crystal, space group, system, functional, remark, result
LaYMo2O8, I-4m2, -, hybrid DFT (HSE06), doubtful: it includes the strain energy of another functional's geometry, energy of formation -2.64 eV/atom
Nb₈V₂Mo, -, "slab model of the (100) surface, with a thickness of about 8 Å, orientation given in the ordered crystal's own axes", BLYP, -, density of states within about 0.2 eV of the Fermi level 1.371 states/eV per atom
BaHfWN₄ (110), P2₁/m, 7.9 Å thick film, DFT (LDA), -, theoretical band gap 1.76 eV
LiIrPb₂O₆, R3, "Pb-site Bi (site 2 of 2), 1 of 8 replaced", r²SCAN+SOC, -, density of states within about 0.4 eV of the Fermi level 0.341 states/eV per atom